Relaxed structures from a DFT study of CH3NCH adsorbed on Al/Ru-terminated RuAl(110)

They can include metastable forms and reference structures, such as a clean host or a free molecule. Learned potentials proposed many of the starting structures, and made any amorphous part.

A slab (Al32C2H4NRu32), relaxed in rev-vdW-DF2 with the first 32 atoms held:
71
Lattice="10.3674 0 0 -3.4558 9.7744 0 0 0 22.5" pbc="T T F"
Ru 0.864 1.222 6
Al 3.456 1.222 6
Ru 6.048 1.222 6
Al 8.639 1.222 6
Al 0 3.665 6
Ru 2.592 3.665 6
Al 5.184 3.665 6
Ru 7.776 3.665 6
Ru -0.864 6.109 6
Al 1.728 6.109 6
Ru 4.32 6.109 6
Al 6.912 6.109 6
Al -1.728 8.553 6
Ru 0.864 8.553 6
Al 3.456 8.553 6
Ru 6.048 8.553 6
Al 0 0 8.116
Ru 2.592 0 8.116
Al 5.184 0 8.116
Ru 7.776 0 8.116
Ru -0.864 2.444 8.116
Al 1.728 2.444 8.116
Ru 4.32 2.444 8.116
Al 6.912 2.444 8.116
Al -1.728 4.887 8.116
Ru 0.864 4.887 8.116
Al 3.456 4.887 8.116
Ru 6.048 4.887 8.116
Ru -2.592 7.331 8.116
Al 0 7.331 8.116
Ru 2.592 7.331 8.116
Al 5.184 7.331 8.116
Al 3.449 1.207 10.207
Ru 6.036 1.232 10.203
Al 8.618 1.188 10.157
Ru 2.585 3.647 10.249
Al 5.189 3.688 10.198
Ru 7.787 3.657 10.212
Ru -0.869 6.118 10.208
Al 1.716 6.103 10.214
Ru 4.316 6.124 10.197
Al 6.904 6.109 10.21
Ru 0.875 8.549 10.202
Ru 6.061 8.548 10.214
Al -1.725 8.564 10.206
Al 3.463 8.565 10.224
Ru 0.852 1.248 10.252
Al 0.005 3.685 10.254
Ru 7.828 0.064 12.31
Ru 4.395 2.417 12.269
Al 6.911 2.473 12.34
Al 3.45 4.891 12.29
Ru 6.021 4.903 12.306
Al 8.578 4.939 12.287
Al 0.02 7.297 12.329
Ru 2.602 7.315 12.3
Ru -2.592 7.352 12.304
Ru -0.82 9.723 12.302
Al 1.779 9.745 12.34
Al 0.034 0.005 12.35
Al 1.848 2.357 12.416
Ru 9.439 2.447 12.369
Ru 0.781 4.867 12.424
Al 5.175 7.359 12.352
C -0.051 3.515 13.845
N 1.319 3.389 13.98
H -0.604 3.858 14.737
H 3.053 3.851 15.081
C 1.974 3.714 15.251
H 1.557 4.636 15.683
H 1.834 2.879 15.957

A slab (Al32C2H4NRu32), relaxed in rev-vdW-DF2 with the first 32 atoms held:
71
Lattice="10.3674 0 0 -3.4558 9.7744 0 0 0 22.5" pbc="T T F"
Ru 0.864 1.222 6
Al 3.456 1.222 6
Ru 6.048 1.222 6
Al 8.639 1.222 6
Al 0 3.665 6
Ru 2.592 3.665 6
Al 5.184 3.665 6
Ru 7.776 3.665 6
Ru -0.864 6.109 6
Al 1.728 6.109 6
Ru 4.32 6.109 6
Al 6.912 6.109 6
Al -1.728 8.553 6
Ru 0.864 8.553 6
Al 3.456 8.553 6
Ru 6.048 8.553 6
Al 0 0 8.116
Ru 2.592 0 8.116
Al 5.184 0 8.116
Ru 7.776 0 8.116
Ru -0.864 2.444 8.116
Al 1.728 2.444 8.116
Ru 4.32 2.444 8.116
Al 6.912 2.444 8.116
Al -1.728 4.887 8.116
Ru 0.864 4.887 8.116
Al 3.456 4.887 8.116
Ru 6.048 4.887 8.116
Ru -2.592 7.331 8.116
Al 0 7.331 8.116
Ru 2.592 7.331 8.116
Al 5.184 7.331 8.116
Ru 0.851 1.231 10.212
Al 3.457 1.215 10.21
Ru 6.038 1.234 10.214
Al 8.614 1.191 10.157
Ru 2.601 3.664 10.208
Al 5.193 3.673 10.206
Ru -0.879 6.098 10.249
Al 1.725 6.096 10.214
Ru 4.311 6.12 10.202
Al 6.898 6.098 10.206
Ru 6.061 8.545 10.203
Al -1.709 8.566 10.198
Ru 0.879 8.554 10.198
Al 3.464 8.565 10.224
Al 0.016 3.678 10.254
Ru 7.803 3.663 10.252
Al 0.028 0.011 12.341
Ru 7.818 0.073 12.311
Al 1.795 2.404 12.287
Ru 4.338 2.451 12.303
Al 3.415 4.896 12.329
Ru 5.982 4.913 12.303
Al 0.003 7.329 12.291
Ru 2.572 7.336 12.3
Al 5.136 7.371 12.34
Ru 7.723 7.394 12.268
Ru -0.841 9.756 12.306
Al 5.213 0.002 12.352
Ru -0.84 2.385 12.37
Al 6.904 2.479 12.351
Ru 0.871 4.805 12.424
Al 8.516 4.972 12.413
C -0.128 3.57 13.845
N -0.705 4.819 13.978
H 0.383 3.166 14.737
H -0.857 6.607 15.077
C -0.621 5.546 15.249
H 0.387 5.465 15.683
H -1.362 5.135 15.955

A slab (Al32C2H4NRu32), relaxed in rev-vdW-DF2 with the first 32 atoms held:
71
Lattice="10.3674 0 0 -3.4558 9.7744 0 0 0 22.5" pbc="T T F"
Ru 0.864 1.222 6
Al 3.456 1.222 6
Ru 6.048 1.222 6
Al 8.639 1.222 6
Al 0 3.665 6
Ru 2.592 3.665 6
Al 5.184 3.665 6
Ru 7.776 3.665 6
Ru -0.864 6.109 6
Al 1.728 6.109 6
Ru 4.32 6.109 6
Al 6.912 6.109 6
Al -1.728 8.553 6
Ru 0.864 8.553 6
Al 3.456 8.553 6
Ru 6.048 8.553 6
Al 0 0 8.116
Ru 2.592 0 8.116
Al 5.184 0 8.116
Ru 7.776 0 8.116
Ru -0.864 2.444 8.116
Al 1.728 2.444 8.116
Ru 4.32 2.444 8.116
Al 6.912 2.444 8.116
Al -1.728 4.887 8.116
Ru 0.864 4.887 8.116
Al 3.456 4.887 8.116
Ru 6.048 4.887 8.116
Ru -2.592 7.331 8.116
Al 0 7.331 8.116
Ru 2.592 7.331 8.116
Al 5.184 7.331 8.116
Ru 0.867 1.224 10.219
Al 3.461 1.229 10.168
Ru 6.046 1.22 10.208
Al 8.633 1.217 10.201
Al -0.002 3.676 10.217
Ru 2.591 3.663 10.208
Al 5.181 3.661 10.217
Ru 7.775 3.662 10.214
Ru -0.879 6.125 10.216
Al 1.726 6.102 10.201
Ru 4.317 6.107 10.214
Al 6.903 6.096 10.19
Ru 6.068 8.544 10.216
Ru 0.865 8.556 10.219
Al 3.467 8.554 10.217
Al -1.722 8.562 10.284
Al 0.01 0.016 12.307
Ru 7.803 0.019 12.303
Ru 4.266 2.368 12.292
Ru 9.469 2.433 12.292
Al 1.677 2.478 12.344
Al 6.859 2.457 12.337
Al 3.486 4.842 12.337
Al -1.707 4.881 12.346
Ru 0.873 4.919 12.303
Ru 6.062 4.907 12.295
Al 0.012 7.346 12.307
Ru 2.594 7.295 12.292
Al 5.171 7.349 12.346
Al 1.777 9.738 12.344
Ru 7.756 7.302 12.422
Ru 2.605 0.018 12.486
C -1.412 9.001 14.224
N -2.162 7.939 14.329
H -1.066 9.495 15.156
H 6.695 7.322 15.648
C -2.573 7.353 15.597
H -2.204 6.318 15.661
H -2.179 7.941 16.441

A slab (Al32C2H4NRu32), relaxed in rev-vdW-DF2 with the first 32 atoms held:
71
Lattice="10.3674 0 0 -3.4558 9.7744 0 0 0 22.5" pbc="T T F"
Ru 0.864 1.222 6
Al 3.456 1.222 6
Ru 6.048 1.222 6
Al 8.639 1.222 6
Al 0 3.665 6
Ru 2.592 3.665 6
Al 5.184 3.665 6
Ru 7.776 3.665 6
Ru -0.864 6.109 6
Al 1.728 6.109 6
Ru 4.32 6.109 6
Al 6.912 6.109 6
Al -1.728 8.553 6
Ru 0.864 8.553 6
Al 3.456 8.553 6
Ru 6.048 8.553 6
Al 0 0 8.116
Ru 2.592 0 8.116
Al 5.184 0 8.116
Ru 7.776 0 8.116
Ru -0.864 2.444 8.116
Al 1.728 2.444 8.116
Ru 4.32 2.444 8.116
Al 6.912 2.444 8.116
Al -1.728 4.887 8.116
Ru 0.864 4.887 8.116
Al 3.456 4.887 8.116
Ru 6.048 4.887 8.116
Ru -2.592 7.331 8.116
Al 0 7.331 8.116
Ru 2.592 7.331 8.116
Al 5.184 7.331 8.116
Ru 0.867 1.22 10.237
Al 3.456 1.207 10.229
Ru 6.047 1.223 10.204
Al 8.641 1.23 10.226
Al -0.007 3.661 10.226
Ru 2.601 3.676 10.193
Al 5.185 3.669 10.206
Ru 7.771 3.669 10.218
Ru -0.865 6.11 10.204
Al 1.728 6.112 10.208
Ru 4.319 6.11 10.212
Al 6.909 6.107 10.206
Ru 6.04 8.54 10.193
Al -1.714 8.557 10.229
Ru 0.866 8.551 10.216
Al 3.453 8.552 10.208
Al 5.151 0.014 12.314
Al 6.952 2.43 12.315
Al 1.79 2.516 12.306
Ru 4.357 2.475 12.294
Al -1.701 4.854 12.315
Ru 0.88 4.926 12.3
Al 3.463 4.9 12.345
Ru 6.058 4.88 12.307
Ru 2.58 7.34 12.306
Al 5.174 7.32 12.345
Ru 7.758 7.286 12.294
Al -0.024 7.357 12.314
Ru 4.289 9.746 12.3
Al 6.864 9.692 12.306
Ru 2.556 0.025 12.375
Ru -0.782 2.386 12.402
C 0.298 1.622 13.918
N 1.4 0.843 13.986
H -0.112 1.913 14.906
C 1.933 0.464 15.301
H 2.975 0.805 15.383
H -1.538 9.142 15.396
H 1.332 0.913 16.108
